Within r2SCAN meta-GGA, P at the Σ3 (112)[1-10] symmetric tilt grain boundary in bcc W (one solute atom per 0.74 nm²) (remark: not checked against measurements) is found to have a free surface segregation energy E_seg (bulk W substitutional reference, as-cleaved solute site, exothermic negative) of -3.62 eV.